{"formula": "amorphous InGaZnO_x (In/Ga/Zn molar ratio 1/2/1)", "case": "21 O atoms (those within 4 Å of the defect) at an O vacancy with one H 3.9 Å away (charge -1; as H on metal; the missing O was bonded to 1 In and 2 Ga; the metals nearest to the vacant site are In at 1.4 Å, Ga at 1.7 Å, Zn at 2.2 Å, Ga at 2.8 Å and Zn at 3.6 Å)", "xc": "r2SCAN meta-GGA", "remark": "not checked against measurements; a learned potential made the glass; metals trap two of the electrons, and in HSE06 such forms are almost never as stable as charge +1; without the cell's charged background, about 0.2 eV higher per unit of positive charge", "mean initial-state O 1s binding-energy shift (relative to the same atoms without the defect) [eV]": -0.03}
{"formula": "amorphous In-Zn mixed oxide with a molar In-to-Zn ratio of 1:1", "case": "18 O atoms (those within 4 Å of the defect) at an O vacancy with one H 2.3 Å away (charge -1; as H on metal; the missing O was bonded to 1 In and 3 Zn; the metals nearest to the vacant site are In at 1.9 Å, Zn at 2.0 Å, Zn at 2.2 Å, Zn at 2.2 Å and In at 3.0 Å)", "xc": "r2SCAN meta-GGA", "remark": "not checked against measurements; a learned potential made the glass; it may ionize in a larger cell; metals trap two of the electrons, and in HSE06 such forms are almost never as stable as charge +1; without the cell's charged background, about 0.2 eV higher per unit of positive charge", "mean initial-state O 1s binding-energy shift (relative to the same atoms without the defect) [eV]": -0.07}
{"formula": "amorphous InGaZnO_x (In/Ga/Zn molar ratio 10/1/1)", "case": "14 non-hydroxyl O atoms (those within 4 Å of the defect) at interstitial H (charge +1; as a hydroxyl; nearest metals In at 2.6 Å, In at 2.6 Å, Zn at 2.7 Å, In at 2.8 Å and In at 3.3 Å)", "xc": "r2SCAN meta-GGA", "remark": "not checked against measurements; a learned potential made the glass; without the cell's charged background, about 0.2 eV higher per unit of positive charge", "mean initial-state O 1s binding-energy shift (relative to the same atoms without the defect) [eV]": 0.07}
{"formula": "amorphous Ga-Zn oxide (Ga:Zn = 2:1)", "case": "10 non-hydroxyl O atoms (those within 4 Å of the defect) at interstitial H (charge +1; as a hydroxyl; nearest metals Ga at 2.4 Å, Zn at 2.4 Å, Ga at 2.6 Å, Ga at 3.1 Å and Ga at 3.3 Å)", "xc": "r2SCAN meta-GGA", "remark": "not checked against measurements; a learned potential made the glass; without the cell's charged background, about 0.2 eV higher per unit of positive charge", "mean initial-state O 1s binding-energy shift (relative to the same atoms without the defect) [eV]": 0.17}
{"formula": "amorphous In-Ga mixed oxide with a molar In-to-Ga ratio of 1:2", "case": "12 O atoms (those within 4 Å of the defect) at an O vacancy (charge 0; the missing O was bonded to 2 In and 1 Ga; nearest metals Ga at 1.5 Å, In at 1.8 Å, In at 2.3 Å, Ga at 3.4 Å and Ga at 3.4 Å)", "xc": "r2SCAN meta-GGA", "remark": "not checked against measurements; a learned potential made the glass", "mean initial-state O 1s binding-energy shift (relative to the same atoms without the defect) [eV]": 0.05}
{"formula": "amorphous In-Zn mixed oxide with a molar In-to-Zn ratio of 5:1", "case": "12 O atoms (those within 4 Å of the defect) at interstitial H (charge -1; as H on metal; nearest metals In at 1.8 Å, In at 1.9 Å, Zn at 2.2 Å, Zn at 3.5 Å and In at 3.5 Å)", "xc": "r2SCAN meta-GGA", "remark": "not checked against measurements; a learned potential made the glass; usually not the lowest form at this charge; without the cell's charged background, about 0.2 eV higher per unit of positive charge", "mean initial-state O 1s binding-energy shift (relative to the same atoms without the defect) [eV]": -0.05}
{"formula": "amorphous InGaZnO_x (In/Ga/Zn molar ratio 1/1/2)", "case": "12 O atoms (those within 4 Å of the defect) at an O vacancy holding one H (charge -1; as H on metal; the missing O was bonded to 1 In, 1 Ga and 2 Zn; nearest metals In at 2.0 Å, Zn at 2.0 Å, Zn at 2.1 Å, Ga at 2.2 Å and Zn at 3.4 Å)", "xc": "r2SCAN meta-GGA", "remark": "not checked against measurements; a learned potential made the glass; metals trap two of the electrons, and in HSE06 such forms are almost never as stable as charge +1; without the cell's charged background, about 0.2 eV higher per unit of positive charge", "mean initial-state O 1s binding-energy shift (relative to the same atoms without the defect) [eV]": -0.15}
{"formula": "amorphous In-Ga mixed oxide with a molar In-to-Ga ratio of 1:5", "case": "13 O atoms (those within 4 Å of the defect) at interstitial H (charge -1; as H on metal; nearest metals Ga at 1.6 Å, Ga at 1.9 Å, Ga at 2.6 Å, Ga at 2.9 Å and Ga at 3.0 Å)", "xc": "r2SCAN meta-GGA", "remark": "not checked against measurements; a learned potential made the glass; usually not the lowest form at this charge; without the cell's charged background, about 0.2 eV higher per unit of positive charge", "mean initial-state O 1s binding-energy shift (relative to the same atoms without the defect) [eV]": -0.21}
{"formula": "amorphous Ga-Zn oxide (Ga:Zn = 5:1)", "case": "14 non-hydroxyl O atoms (those within 4 Å of the defect) at interstitial H (charge +1; as a hydroxyl; nearest metals Ga at 2.3 Å, Ga at 2.4 Å, Ga at 2.7 Å, Ga at 2.9 Å and Ga at 3.0 Å)", "xc": "r2SCAN meta-GGA", "remark": "not checked against measurements; a learned potential made the glass; without the cell's charged background, about 0.2 eV higher per unit of positive charge", "mean initial-state O 1s binding-energy shift (relative to the same atoms without the defect) [eV]": 0.08}
{"formula": "amorphous InGaZnO_x (In/Ga/Zn molar ratio 2/1/1)", "case": "16 O atoms (those within 4 Å of the defect) at an O vacancy holding one H (charge -1; as H on metal; the missing O was bonded to 1 In, 1 Ga and 1 Zn; nearest metals Zn at 1.5 Å, Ga at 1.8 Å, In at 2.0 Å, Ga at 2.7 Å and Zn at 3.5 Å)", "xc": "r2SCAN meta-GGA", "remark": "not checked against measurements; a learned potential made the glass; the structure isn't a minimum in HSE06; it may ionize in a larger cell; metals trap two of the electrons, and in HSE06 such forms are almost never as stable as charge +1; without the cell's charged background, about 0.2 eV higher per unit of positive charge", "mean initial-state O 1s binding-energy shift (relative to the same atoms without the defect) [eV]": -0.14}
{"formula": "amorphous Ga-Zn mixed oxide with a molar Ga-to-Zn ratio of 1:1", "case": "19 non-hydroxyl O atoms (those within 4 Å of the defect) at an O vacancy holding two H (charge +2; as one H on metal and a hydroxyl; the missing O was bonded to 2 Ga and 1 Zn; nearest metals Ga at 1.5 Å, Zn at 2.4 Å, Ga at 2.5 Å, Zn at 3.1 Å and Zn at 3.3 Å)", "xc": "r2SCAN meta-GGA", "remark": "not checked against measurements; a learned potential made the glass; without the cell's charged background, about 0.2 eV higher per unit of positive charge", "mean initial-state O 1s binding-energy shift (relative to the same atoms without the defect) [eV]": 0.25}
{"formula": "non-crystalline Ga2O3", "case": "15 non-hydroxyl O atoms (those within 4 Å of the defect) at interstitial H (charge -1; as a hydroxyl; nearest metals Ga at 2.4 Å, Ga at 2.6 Å, Ga at 3.0 Å, Ga at 3.4 Å and Ga at 3.4 Å)", "xc": "r2SCAN meta-GGA", "remark": "not checked against measurements; a learned potential made the glass; metals trap two of the electrons; includes a lasting rearrangement of the glass; without the cell's charged background, about 0.2 eV higher per unit of positive charge", "mean initial-state O 1s binding-energy shift (relative to the same atoms without the defect) [eV]": -0.01}
{"formula": "amorphous In-Ga-Zn oxide (In:Ga:Zn = 2:3:1)", "case": "12 non-hydroxyl O atoms (those within 4 Å of the defect) at interstitial H (charge -1; as a hydroxyl; nearest metals In at 2.6 Å, Ga at 2.8 Å, In at 2.9 Å, Ga at 3.0 Å and In at 3.1 Å)", "xc": "r2SCAN meta-GGA", "remark": "not checked against measurements; a learned potential made the glass; metals trap two of the electrons, and in HSE06 such forms are almost never as stable as charge +1; includes a lasting rearrangement of the glass; without the cell's charged background, about 0.2 eV higher per unit of positive charge", "mean initial-state O 1s binding-energy shift (relative to the same atoms without the defect) [eV]": 0.08}
{"formula": "non-crystalline In2O3", "case": "11 non-hydroxyl O atoms (those within 4 Å of the defect) at interstitial H (charge +1; as a hydroxyl; nearest metals In at 2.5 Å, In at 2.6 Å, In at 2.6 Å, In at 3.0 Å and In at 3.4 Å)", "xc": "r2SCAN meta-GGA", "remark": "not checked against measurements; a learned potential made the glass; without the cell's charged background, about 0.2 eV higher per unit of positive charge", "mean initial-state O 1s binding-energy shift (relative to the same atoms without the defect) [eV]": 0.13}
{"formula": "amorphous InGaZnO_x (In/Ga/Zn molar ratio 1/4/1)", "case": "12 non-hydroxyl O atoms (those within 4 Å of the defect) at interstitial H (charge -1; as a hydroxyl; nearest metals Ga at 2.2 Å, Ga at 2.7 Å, Ga at 2.7 Å, Ga at 2.8 Å and In at 3.0 Å)", "xc": "r2SCAN meta-GGA", "remark": "not checked against measurements; a learned potential made the glass; metals trap two of the electrons, and in HSE06 such forms are almost never as stable as charge +1; includes a lasting rearrangement of the glass; without the cell's charged background, about 0.2 eV higher per unit of positive charge", "mean initial-state O 1s binding-energy shift (relative to the same atoms without the defect) [eV]": -0.05}
{"formula": "amorphous In-Zn mixed oxide with a molar In-to-Zn ratio of 1:5", "case": "12 O atoms (those within 4 Å of the defect) at an O vacancy (charge 0; the missing O was bonded to 2 In and 2 Zn; nearest metals In at 1.5 Å, Zn at 2.0 Å, In at 2.5 Å, Zn at 2.5 Å and Zn at 3.3 Å)", "xc": "r2SCAN meta-GGA", "remark": "not checked against measurements; a learned potential made the glass; includes a lasting rearrangement of the glass", "mean initial-state O 1s binding-energy shift (relative to the same atoms without the defect) [eV]": 0.13}
{"formula": "amorphous In-Ga-Zn oxide (In:Ga:Zn = 3:1:1)", "case": "13 non-hydroxyl O atoms (those within 4 Å of the defect) at interstitial H (charge +1; as a hydroxyl; nearest metals Ga at 2.4 Å, In at 2.6 Å, Ga at 2.6 Å, In at 2.9 Å and In at 2.9 Å)", "xc": "r2SCAN meta-GGA", "remark": "not checked against measurements; a learned potential made the glass; without the cell's charged background, about 0.2 eV higher per unit of positive charge", "mean initial-state O 1s binding-energy shift (relative to the same atoms without the defect) [eV]": 0.12}
{"formula": "amorphous InGaZnO_x (In/Ga/Zn molar ratio 4/1/1)", "case": "11 O atoms (those within 4 Å of the defect) at interstitial H (charge -1; as H on metal; nearest metals Zn at 1.7 Å, In at 1.9 Å, In at 3.1 Å, Zn at 3.2 Å and In at 3.2 Å)", "xc": "r2SCAN meta-GGA", "remark": "not checked against measurements; a learned potential made the glass; usually not the lowest form at this charge; without the cell's charged background, about 0.2 eV higher per unit of positive charge", "mean initial-state O 1s binding-energy shift (relative to the same atoms without the defect) [eV]": 0.06}
{"formula": "amorphous InGaZnO_x (In/Ga/Zn molar ratio 3/1/2)", "case": "12 non-hydroxyl O atoms (those within 4 Å of the defect) at interstitial H (charge +1; as a hydroxyl; nearest metals Ga at 2.3 Å, In at 2.7 Å, In at 2.7 Å, In at 2.9 Å and In at 2.9 Å)", "xc": "r2SCAN meta-GGA", "remark": "not checked against measurements; a learned potential made the glass; includes a lasting rearrangement of the glass; without the cell's charged background, about 0.2 eV higher per unit of positive charge", "mean initial-state O 1s binding-energy shift (relative to the same atoms without the defect) [eV]": 0.04}
{"formula": "amorphous InGaZnO_x (In/Ga/Zn molar ratio 1/3/2)", "case": "12 O atoms (those within 4 Å of the defect) at an O vacancy (charge +2; the missing O was bonded to 2 Ga and 1 Zn; nearest metals Ga at 1.9 Å, Zn at 2.1 Å, Ga at 2.6 Å, Ga at 3.2 Å and Zn at 3.3 Å)", "xc": "r2SCAN meta-GGA", "remark": "not checked against measurements; a learned potential made the glass; without the cell's charged background, about 0.2 eV higher per unit of positive charge", "mean initial-state O 1s binding-energy shift (relative to the same atoms without the defect) [eV]": 0.06}
{"formula": "amorphous InGaZnO_x (In/Ga/Zn molar ratio 5/1/3)", "case": "13 non-hydroxyl O atoms (those within 4 Å of the defect) at interstitial H (charge +1; as a hydroxyl; nearest metals In at 2.6 Å, In at 2.6 Å, In at 2.7 Å, In at 2.7 Å and In at 2.8 Å)", "xc": "r2SCAN meta-GGA", "remark": "not checked against measurements; a learned potential made the glass; without the cell's charged background, about 0.2 eV higher per unit of positive charge", "mean initial-state O 1s binding-energy shift (relative to the same atoms without the defect) [eV]": 0.11}
{"formula": "amorphous In-Zn mixed oxide with a molar In-to-Zn ratio of 1:3", "case": "12 non-hydroxyl O atoms (those within 4 Å of the defect) at interstitial H (charge +1; as a hydroxyl; nearest metals Zn at 2.3 Å, Zn at 2.4 Å, In at 2.6 Å, In at 2.8 Å and In at 2.9 Å)", "xc": "r2SCAN meta-GGA", "remark": "not checked against measurements; a learned potential made the glass; without the cell's charged background, about 0.2 eV higher per unit of positive charge", "mean initial-state O 1s binding-energy shift (relative to the same atoms without the defect) [eV]": 0.21}
{"formula": "amorphous InGaZnO_x (In/Ga/Zn molar ratio 1/3/6)", "case": "8 non-hydroxyl O atoms (those within 4 Å of the defect) at interstitial H (charge -1; as a hydroxyl; nearest metals Zn at 2.2 Å, Zn at 2.4 Å, Ga at 2.4 Å, Zn at 2.7 Å and Zn at 2.8 Å)", "xc": "r2SCAN meta-GGA", "remark": "not checked against measurements; a learned potential made the glass; metals trap two of the electrons, and in HSE06 such forms are almost never as stable as charge +1; includes a lasting rearrangement of the glass; without the cell's charged background, about 0.2 eV higher per unit of positive charge", "mean initial-state O 1s binding-energy shift (relative to the same atoms without the defect) [eV]": -0.04}
{"formula": "amorphous InGaZnO_x (In/Ga/Zn molar ratio 2/1/2)", "case": "14 O atoms (those within 4 Å of the defect) at an O vacancy holding one H (charge -1; as H on metal; the missing O was bonded to 2 In and 2 Zn; nearest metals In at 2.0 Å, Zn at 2.0 Å, In at 2.1 Å, Zn at 2.3 Å and Ga at 3.4 Å)", "xc": "r2SCAN meta-GGA", "remark": "not checked against measurements; a learned potential made the glass; it may ionize in a larger cell; metals trap two of the electrons, and in HSE06 such forms are almost never as stable as charge +1; without the cell's charged background, about 0.2 eV higher per unit of positive charge", "mean initial-state O 1s binding-energy shift (relative to the same atoms without the defect) [eV]": -0.13}